Compound; Symmetry; Case; Theory; Remark; Result
monoclinic zirconium oxide; P21/c, #14; Pt dopant on a Zr site, total magnetization (μB): 1 for q = -1, 0 for q = -2, metastable minimum for q = -1; HSE06 hybrid DFT; "one charge is never the lowest (negative U); the host also self-traps holes; such values missed their lab check"; emission width at 0 K (hole capture at charge -2) 0.47 eV
monoclinic gallia; -; Ga vacancy paired with an In dopant on a Ga site, charge -3, on the Ga site with 4 O at 1.84 to 1.87 Å, the Ga site with 4 O at 1.84 to 1.87 Å, the Ga site with 4 O at 1.84 to 1.87 Å and the Ga site with 6 O at 1.94 to 2.08 Å, atom: In with 6 O at 2.08 to 2.24 Å, part of the defect; HSE06 ΔSCF on r2SCAN geometries; such values missed their lab check, which had only other elements; core-level In 3d binding-energy shift (relative to In on Ga's site at charge 0) -0.65 eV
initially clean, unterminated 4H-SiC(11-20) after adsorbing 7.5 nm⁻² of Br; -; reaction HBr(g) → Br(surface) + 1/2 H2(g), 1.07 nm² slab cell; HSE06//r2SCAN+rVV10; r2SCAN+rVV10 missed its lab check on metals; mean reaction energy (from zero up to this coverage) -0.97 eV
SiH2I2* dissociation to SiHI2* + H* on the (112) face of Si-terminated tetragonal WSi2 carrying 6.4 CH per nm²; -; slab cell with a surface area of 1.24 nm²; optB88-vdW//rev-vdW-DF2; "the same calculation in rev-vdW-DF2 missed its lab check on clean surfaces' barriers; the surface itself rearranges; the layer rearranges into a higher form than its reference, and a lower one may exist; any barrier to entering the layer is left out; the saddle is mainly another motion than the bond's breaking"; energy of the transition state relative to the gas-phase reactant -0.05 eV
amorphous In-Ga-Zn oxide (In:Ga:Zn = 3:1:1); -; "Ga atom (with a share of the trapped electrons; neighbours O at 1.84, 1.87 and 1.88 Å; nearest metal In at 2.60 Å; 2.95 Å from the defect) at an O vacancy holding one H (charge -1; as H on metal; the missing O was bonded to 3 In and 1 Zn; nearest metals In at 2.0 Å, Zn at 2.2 Å, In at 2.3 Å, In at 2.3 Å and Ga at 3.0 Å)"; r2SCAN meta-GGA; "such values missed their lab check; a learned potential made the glass; it may ionize in a larger cell; metals trap two of the electrons, and in HSE06 such forms are almost never as stable as charge +1; includes a lasting rearrangement of the glass"; "quadrupole coupling C_Q of ⁷¹Ga -14.4 MHz; field-gradient asymmetry η 0.16"
SiH2I2* dissociation to SiH2I* + I* on the (112) face of Si-terminated tetragonal MoSi2 carrying 2.4 (CH3)3CN per nm²; -; slab cell with a surface area of 1.65 nm²; rev-vdW-DF2; this method missed its lab check on clean surfaces' barriers; "activation barrier from the adsorbed reactant 0.48 eV; reverse activation barrier from the separately adsorbed products 1.48 eV"
α-Al2O3; R-3c; La on Al's site next to Si on Al's site, in its lowest form at each charge; r2SCAN meta-GGA; "the pair may not be bound; not checked against measurements"; "relaxation volume (charge +2, Fermi level at the valence band top) 15.7 Å³; relaxation volume (charge +2, Fermi level at the conduction band bottom) 31.6 Å³"
polar o-HfO2 with 18.8% of the cations replaced by Pr and 4.69% of the O sites left vacant as compensation; -; zero stress, single Hf26Pr6O61 SQS, single domain, axis 1 ∥ long axis, axis 3 ∥ P (fluorite reference); r2SCAN+rVV10; "not checked against measurements; the polar phase is strongly distorted"; "piezoelectric constant e33 -0.85 C/m²; piezoelectric constant e31 -0.91 C/m²; piezoelectric constant e32 -0.60 C/m²; piezoelectric constant e15 0.09 C/m²; piezoelectric constant e24 0.41 C/m²"